crystal  symmetry  functional  volume per atom [A^3/atom]
HgMn2Te2  I4/mmm  r2SCAN+rVV10  29.2
K2PtP2  Cmcm  DFT (r2SCAN)  25.5
Li2Cu3GaSi2  Amm2  DFT (r2SCAN)  14.7
LiV2Cl5  C2221  r2SCAN+U+rVV10  20.4
Li2BaS2  I4/mmm  DFT (r2SCAN)  20.4
Na2FeO3  P1  r2SCAN+U  11.0
NaPrTc2O6  Pmn21  DFT (r2SCAN)  11.8
Mg2RhGa  F-43m  DFT (r2SCAN)  15.7